wurtzite AlN, N interstitial, charge -2, spin 1/2, about Cs symmetry, nucleus: Al with 4 N at 1.75 to 1.92 Å, 1.75 Å from the atom with the most spin
functional: r2SCAN on HSE06 geometries
remark: this charge is never the stable one; the isotropic part lacks core polarization
isotropic ²⁷Al hyperfine coupling a: -17.6 MHz
axial ²⁷Al hyperfine coupling b (A∥ = a + 2b): 2.42 MHz

sapphire (Al2O3), missing Al atom, charge -1, spin 1, about C1 symmetry, nucleus: Al with 6 O at 1.83 to 1.99 Å, 1.93 Å from the atom with the most spin
functional: hybrid DFT (HSE06)
remark: the isotropic part lacks core polarization
isotropic ²⁷Al hyperfine coupling a: -12.0 MHz
axial ²⁷Al hyperfine coupling b (A∥ = a + 2b): 0.66 MHz